| Compound | Symmetry | Theory | Result |
|---|---|---|---|
| Cu2 F6 Sr1 | C2/m | r2SCAN | maximum on-site magnetic moment 0.75 Bohr magnetons; saturation magnetic polarisation Js 0.00 T; energy advantage of parallel spin alignment over the best alternative arrangement -19 meV per magnetic atom |
| Au1 Ba3 Ra2 Sb3(303̄4) | P6₃/mcm | r2SCAN | surface energy 0.48 J/m^2 |